First-principles data

O vacancy in the vicinity of the a-InGaZnO4/a-SiO2 interface (model no. 2), 6.4 Å into the amorphous InGaZnO4 from interface 2, total charge 0, reaction: the O vacancy + H2 → 2 H on its cations; r²SCAN (remark: one path at one site in one model; not checked against measurements); reverse activation energy: 1.21 eV
near-interface N dangling bond back-bonded to two Si for Si3N4 on Si(001), 3.0 Å into the amorphous Si3N4 from interface 1, total charge 0, reaction: N• + H2 → N-H + H; HSE (remark: one path at one site in one model; the released atom ends up bonded, not free; an end point may not be fully relaxed; more than one step, with one saddle converged; the path dips below its end; not checked against measurements); reverse activation energy: 1.21 eV